DFT results

the gas-phase ion-pair formation e⁻ + InCpMe → InMe⁺ + Cp⁻ + e⁻ was studied in B2GP-PLYP-D3(BJ)//ωB97X-D3(BJ) (remark: not checked against measurements), where its 0 K thermochemical threshold energy equals 6.74 eV.

Within hybrid DFT (HSE06), Cl_i defect in amorphous In-Zn oxide, cation ratio In:Zn = 5:1 (at a site where it rests at charge -1 as a chloride ion, with Cl bonded to Zn at 2.41 Å, Zn at 2.42 Å, In at 2.83 Å, Fermi level at the conduction band minimum, against ½Cl2) (remark: a learned potential made the glass; not checked against measurements; one site in one model) is found to have a formation energy of the defect in the -1 charge state of -0.82 eV.